TASK run on monoclinic SnK2Cl6, +2.4% biaxial strain in (010), no Poisson relaxation (remark: doubtful) finished: harmonic mean of the directional hole effective masses = 3.700 mₑ
DFT (LDA) run on ordered WS0.5Se0.5Te (P3m1), under biaxial strain of +1.5% in the (0001) plane (remark: doubtful: the gap is so narrow that the bands may be inverted) finished: harmonic mean of the directional hole effective masses = 0.705 mₑ
GFN1-xTB (tight binding) run on ordered WS1.25Se0.75 (Pm), under biaxial strain of +1% in the (001) plane (remark: doubtful: it relaxed to a cell whose proportions differ from the given one's by over 8%) finished: harmonic mean of the directional hole effective masses = 0.658 mₑ, energy difference ΔE with respect to the unstrained lattice = 2.418 meV/atom, average in-plane normal stress (+ tensile, − compressive) = 2.147 GPa
DFT-PBEsol run on CdCaS2O8 (Amm2) (remark: doubtful) finished: harmonic mean of the directional hole effective masses = 3.362 mₑ
DFT (r2SCAN) run on wurtzite CdS (P63mc) finished: harmonic mean of the directional hole effective masses = 0.401 mₑ [observed: hole mass = 0.8 m_e (300 K)]
PBE+D3 run on ordered AlSe0.5S0.5 (P-6m2) finished: harmonic mean of the directional hole effective masses = 0.546 mₑ
DFT (LDA) run on ordered PbZr0.5Ti0.5O3 (P4/mmm), pressure: 6 GPa finished: harmonic mean of the directional hole effective masses = 0.375 mₑ
WC run on 21R-SiC (R3m), +1.6% biaxial strain in (10-10), no Poisson relaxation finished: harmonic mean of the directional hole effective masses = 0.657 mₑ [observed: unstrained SiC (6H, P63mc): hole mass = 1 m_e (single overall value)]
PBE+D3(BJ) run on rutile SnO2 (P42/mnm), -0.8% biaxial strain in the (001) plane finished: harmonic mean of the directional hole effective masses = 1.425 mₑ, energy difference ΔE with respect to the unstrained lattice = 1.588 meV/atom, average in-plane normal stress (+ tensile, − compressive) = -2.293 GPa
DFT (r2SCAN) run on Zn2CdSe3 (P3m1) finished: harmonic mean of the directional hole effective masses = 0.366 mₑ
DFT (r2SCAN) run on InGaO3 (P63/mmc), -1.6% biaxial strain in the (0001) plane finished: harmonic mean of the directional hole effective masses = 1.774 mₑ, energy difference ΔE with respect to the unstrained lattice = 6.391 meV/atom, average in-plane normal stress (+ tensile, − compressive) = -5.753 GPa
rev-vdW-DF2 run on ordered W0.25Mo0.75Te2 (Imm2) (remark: doubtful) finished: harmonic mean of the directional hole effective masses = 1.521 mₑ
DFT-PBE run on Sn2MgO5 (Cmcm), +2% axial strain along [010] at fixed cross-section (remark: doubtful) finished: harmonic mean of the directional hole effective masses = 1.686 mₑ
DFT-PBE run on ordered BaZr0.5Ti0.5O3 (P4/mmm), under +3.6% shear between [100] and [001] finished: harmonic mean of the directional hole effective masses = 1.198 mₑ
DFT-PBEsol run on Pb2HfTiO6 (I4mm) finished: harmonic mean of the directional hole effective masses = 0.498 mₑ
DFT-PBEsol run on ordered K0.5Na0.5CrSe2 (C2/m), FM ordering (remark: doubtful) finished: harmonic mean of the directional hole effective masses = 2.314 mₑ
DFT-PBE run on ordered Ba0.5Sr0.5O (R-3m), under biaxial strain of -4.5% in the (0001) plane (remark: doubtful) finished: harmonic mean of the directional hole effective masses = 1.051 mₑ
DFT-PBE run on ordered Hf0.25Ti0.25Zr0.5O2 (I-42m), uniaxially strained by +0.75% along [001] finished: harmonic mean of the directional hole effective masses = 1.683 mₑ, energy difference ΔE with respect to the unstrained lattice = 0.418 meV/atom, longitudinal stress in uniaxial tension (+) or compression (−) = 1.867 GPa
optB88-vdW run on InBPSb (R3m) finished: harmonic mean of the directional hole effective masses = 0.124 mₑ, Voigt–Reuss–Hill shear modulus = 42.58 GPa, Hill Young's modulus E_H = 105.6 GPa, elastic constant C11 = 127.2 GPa, elastic constant C12 = 35.37 GPa
rev-vdW-DF2 run on ZrPbCO (P3m1) (remark: doubtful: the gap is so narrow that the bands may be inverted) finished: harmonic mean of the directional hole effective masses = 2.035 mₑ
DFT-PBE run on Hf3N2O3 (Cmcm), uniaxially strained by -2.25% along [100] (remark: doubtful) finished: harmonic mean of the directional hole effective masses = 0.863 mₑ
DFT (r2SCAN) run on InGaAl2Sb4 (P-4m2) finished: harmonic mean of the directional hole effective masses = 0.128 mₑ, Voigt–Reuss–Hill shear modulus = 29.92 GPa, Hill Young's modulus E_H = 75.32 GPa, elastic constant C11 = 97.61 GPa, elastic constant C12 = 20.53 GPa
DFT (LDA) run on ordered InSe0.75S0.25 (P3m1), P3m1 site ordering, fraction of unlike pairs = 0% (remark: doubtful: the gap is so narrow that the bands may be inverted) finished: harmonic mean of the directional hole effective masses = 0.075 mₑ
DFT-PBEsol run on rutile NiF2 (P42/mnm) finished: harmonic mean of the directional hole effective masses = 5.779 mₑ, largest single-site spin moment (m_max) = 1.562 μB [observed: ordered moment = 2 μB (rutile, for Ni)]